Computed values

Within AM05, SrMgAgSn₂ (I4̄m2, No. 119) is found to have a formation enthalpy of -0.43 eV per atom.

Within LDA, Ga₂TaSbO₈ (Cmmm, No. 65) (remark: doubtful: it includes the strain energy of another functional's geometry) is found to have a formation enthalpy of -2.33 eV per atom.

Ti₃TaAl₄ (C2, No. 5) was studied in HSE06 (remark: doubtful: it includes the strain energy of another functional's geometry), where its formation enthalpy equals -0.34 eV per atom.

Within GGA-PBEsol, Mg₃ZrPt₄ (Im3̄m, No. 229) is found to have a formation enthalpy of -0.83 eV per atom.